Simulation summary

Compound, Case, Functional, Mean length of its Si-Si bonds to the surface (before the kick) [Å]
clean Si(100)-p(2×2) with buckled dimers, "recoil ejection of Si from the surface, kick along the outward normal to the Si atom, which has 3 Si-Si bonds to the surface and is outermost, 1.18 nm² cell at 0 K", r2SCAN, 2.37